Simulation summary

When the reaction Ru(hfac)2(CO)2(g) + SiH4(g) → Ru(s) + SiH3OC(CF3)(CHC(CF3)(O))(g) + Hhfac(g) + 2 CO(g) (Hhfac: hexafluoroacetylacetone (enol), hfac: hexafluoroacetylacetonate) is calculated with rev-vdW-DF2 (remark: this method missed its lab check, putting depositions too far uphill), the reaction energy (electronic) is 1.68 eV, the ΔG at 200 °C with each gas at 1 bar is -0.19 eV, the ΔG at 300 °C with each gas at 1 bar is -0.57 eV and the ΔG at 400 °C with each gas at 1 bar is -0.95 eV.
We ran optB88-vdW//rev-vdW-DF2 on the reaction Co(tmeda)Cl2(g) + chd(g) → Co(s) + tmeda(g) + C6H6(g) + 2 HCl(g) (chd: 1,3-cyclohexadiene, tmeda: tetramethylethylenediamine) (remark: this method missed its lab check, putting depositions too far uphill) and found that its reaction energy (electronic) is 0.66 eV, its ΔG at 200 °C with each gas at 1 bar is -0.86 eV, its ΔG at 300 °C with each gas at 1 bar is -1.11 eV and its ΔG at 400 °C with each gas at 1 bar is -1.37 eV.
When the reaction 3 ZrI4(g) + 2 SiCl4(g) + 6 H2(g) → ZrSi2(s) + 2 ZrCl4(g) + 12 HI(g) is calculated with RPBE//rev-vdW-DF2 (remark: this method missed its lab check, putting depositions too far uphill), the reaction energy (electronic) is 7.80 eV, the ΔG at 200 °C with each gas at 1 bar is 5.14 eV, the ΔG at 300 °C with each gas at 1 bar is 4.66 eV and the ΔG at 400 °C with each gas at 1 bar is 4.18 eV.
We ran RPBE//rev-vdW-DF2 on the reaction Mo(acac)3(g) + 15/16 Si2H6(g) → Mo(s) + 15/8 SiH3OC(CH3)(CHC(CH3)(O))(g) + 9/16 CH2CCHCCH(g) + 9/16 CH3CHO(g) + 27/16 HCHO(g) (acac: acetylacetonate) (remark: this method missed its lab check, putting depositions too far uphill) and found that its reaction energy (electronic) is 4.15 eV, its ΔG at 200 °C with each gas at 1 bar is 1.57 eV, its ΔG at 300 °C with each gas at 1 bar is 1.08 eV and its ΔG at 400 °C with each gas at 1 bar is 0.60 eV.
We ran r2SCAN+rVV10//rev-vdW-DF2 on the reaction Cu(acac)2(g) + SiH(CH3)3(g) → Cu(s) + Si(CH3)3(OC(CH3)(CHC(CH3)(O)))(g) + Hacac(g) (Hacac: acetylacetone (enol), acac: acetylacetonate) (remark: this method missed its lab check, putting depositions too far uphill) and found that its reaction energy (electronic) is -1.35 eV, its ΔG at 200 °C with each gas at 1 bar is -1.39 eV, its ΔG at 300 °C with each gas at 1 bar is -1.41 eV and its ΔG at 400 °C with each gas at 1 bar is -1.43 eV.
We ran rev-vdW-DF2 on the reaction Ni(acac)2(g) + 6 Zn(C2H5)2(g) → Ni(s) + 6 Zn(g) + 15 C2H4(g) + 4 CO(g) + 7 H2(g) (acac: acetylacetonate) (remark: this method missed its lab check, putting depositions too far uphill) and found that its reaction energy (electronic) is 19.31 eV, its ΔG at 200 °C with each gas at 1 bar is 1.00 eV, its ΔG at 300 °C with each gas at 1 bar is -2.32 eV and its ΔG at 400 °C with each gas at 1 bar is -5.61 eV.
We ran rev-vdW-DF2 on the reaction Al(CH3CH(CH2)CH3)3(g) + Ru(chd)(CO)3(g) → RuAl(s) + chd(g) + 3 CH3C(CH2)CH3(g) + 3 CO(g) + 3/2 H2(g) (chd: 1,3-cyclohexadiene) (remark: this method missed its lab check, putting depositions too far uphill) and found that its reaction energy (electronic) is 3.61 eV, its ΔG at 200 °C with each gas at 1 bar is -1.56 eV, its ΔG at 300 °C with each gas at 1 bar is -2.50 eV and its ΔG at 400 °C with each gas at 1 bar is -3.44 eV.
When the reaction CoCp2(g) + 2/3 Si3H8(g) → CoSi2(s) + 5 C2H2(g) + 8/3 H2(g) is calculated with optB88-vdW//rev-vdW-DF2 (remark: this method missed its lab check, putting depositions too far uphill), the reaction energy (electronic) is 8.20 eV, the ΔG at 200 °C with each gas at 1 bar is 3.63 eV, the ΔG at 300 °C with each gas at 1 bar is 2.79 eV and the ΔG at 400 °C with each gas at 1 bar is 1.93 eV.
We ran r2SCAN+rVV10//rev-vdW-DF2 on the reaction W(CO)6(g) + 9/2 N2H4(g) → W(s) + 6 HCN(g) + 3/2 N2(g) + 6 H2O(g) (remark: this method missed its lab check, putting depositions too far uphill) and found that its reaction energy (electronic) is 1.94 eV, its ΔG at 200 °C with each gas at 1 bar is -4.51 eV, its ΔG at 300 °C with each gas at 1 bar is -5.68 eV and its ΔG at 400 °C with each gas at 1 bar is -6.85 eV.
When the reaction 1/2 [RhCl(CO)2]2(g) + 1/6 SiH4(g) → Rh(s) + 1/6 SiCl2(g) + 2 CO(g) + 2/3 HCl(g) is calculated with r2SCAN+rVV10//rev-vdW-DF2 (remark: this method missed its lab check, putting depositions too far uphill), the reaction energy (electronic) is 1.83 eV, the ΔG at 200 °C with each gas at 1 bar is 0.25 eV, the ΔG at 300 °C with each gas at 1 bar is -0.05 eV and the ΔG at 400 °C with each gas at 1 bar is -0.35 eV.
When the reaction Sc(acac)3(g) + SiH3Cl(g) → ScSi(s) + 9/4 CH3C(O)CHCCH2(g) + 15/4 CO(g) + 19/4 H2(g) + HCl(g) (acac: acetylacetonate) is calculated with RPBE//rev-vdW-DF2 (remark: this method missed its lab check, putting depositions too far uphill), the reaction energy (electronic) is 13.67 eV, the ΔG at 200 °C with each gas at 1 bar is 5.45 eV, the ΔG at 300 °C with each gas at 1 bar is 4.01 eV and the ΔG at 400 °C with each gas at 1 bar is 2.56 eV.
When the reaction Ir(EtCp)(chd)(g) + 39/4 O2(g) → Ir(s) + C6H6(g) + 7 CO2(g) + 11/2 H2O(g) (chd: 1,3-cyclohexadiene) is calculated with rev-vdW-DF2 (remark: this method missed its lab check, putting depositions too far uphill), the reaction energy (electronic) is -41.24 eV, the ΔG at 200 °C with each gas at 1 bar is -42.82 eV, the ΔG at 300 °C with each gas at 1 bar is -43.19 eV and the ΔG at 400 °C with each gas at 1 bar is -43.56 eV.